{"compound": "Rb2SiSb2", "space_group": "Ibam", "method": "SevenNet-0+D3(BJ) (machine-learned potential)", "remark": "without LO-TO splitting", "ω_max(Γ) [cm⁻¹]": 304}